Calculated properties

Be on Al's site next to Si on Al's site in wurtzite AlN in P63mc (charge +1, spin 1/2, about Cs symmetry) was studied in r2SCAN on HSE06 geometries, where its total spin population on the Al atoms equals 0.00 electrons, its total spin population on the Be atoms equals 0.01 electrons, its total spin population on the N atoms equals 0.99 electrons and its total spin population on the Si atoms equals 0.00 electrons.